| formula | system | method | remark | O 1s binding energy shift without final-state effects, relative to the O average in the defect-free film [eV] | initial-state O 1s core-level binding energy shift relative to the same atom in the defect-free structure [eV] |
|---|---|---|---|---|---|
| amorphous InGaZnO4 generated with a cooling rate of 270 K/ps | O atom (bonded to 1 In, 1 Ga and 2 Zn; 3.22 Å from the defect) at interstitial H (charge -1; as H on metal; nearest metals Zn at 1.7 Å, Zn at 1.7 Å, Zn at 2.4 Å, Zn at 2.5 Å and Zn at 3.0 Å) | DFT-r2SCAN | not checked against measurements; a learned potential made the glass; usually not the lowest form at this charge; without the cell's charged background, about 0.2 eV higher per unit of positive charge; with the core hole its sign may differ | 0.32 | -0.04 |